MoCrO5S (Pm, no. 6) | PBE+D3(BJ) | a: 4.292 Å | length of lattice vector b: 6.195 Å | c lattice constant: 5.555 Å | volumetric mass density: 3.147 g cm⁻³ | mean nearest-neighbour distance: 1.723 Å | β (conventional cell): 111.7 deg
InGa4As3Sb2 (Cm, no. 8) | PET-OMAD-S (machine-learned potential) (remark: without LO-TO splitting) | highest phonon wavenumber at q = 0 (without LO–TO splitting): 243 cm-1